Calculated properties

Compound & Case & Functional & Remark & ¹⁷O quadrupole coupling constant (C_Q) [MHz] \\
\hline
low-density amorphous InGaZnO$_4$ (5.24 g/cm³) & O atom (bonded to 2 In and 1 Ga; to 2 In, 1 Ga and 1 Zn without the defect; 2.57 Å from the defect) at an O vacancy (charge 0; the missing O was bonded to 2 In, 1 Ga and 1 Zn; nearest metals Ga at 1.6 Å, Zn at 1.7 Å, In at 2.5 Å, In at 3.2 Å and Ga at 3.8 Å) & LAK on r2SCAN geometries & such values missed their lab check; a learned potential made the glass & 3.64 \\